{"formula": "C on O's site near the interface of amorphous HfO2 on amorphous InGaZn4O7", "case": "0.2 Å into the amorphous HfO2 from interface 1", "xc": "TASK", "remark": "one site in one model; includes a wider rearrangement of the stack; an unsure charge correction; its depth differs with its charge; the same calculation in HSE06 missed its lab check", "transition level above valence band of amorphous InGaZn4O7 (+6/+4) [eV]": 1.42}
{"formula": "carbon substituting for oxygen near the interface of amorphous Al2O3 on amorphous InGaZn4O7", "case": "depth in a-Al2O3 = 0.3 Å, relative to interface 1", "xc": "TASK", "remark": "one site in one model; includes a wider rearrangement of the stack; the same calculation in HSE06 missed its lab check", "transition level above valence band of amorphous InGaZn4O7 (+4/+2) [eV]": 1.26, "transition level above valence band of amorphous InGaZn4O7 (+2/0) [eV]": 1.59, "transition level above valence band of amorphous InGaZn4O7 (0/-2) [eV]": 1.85}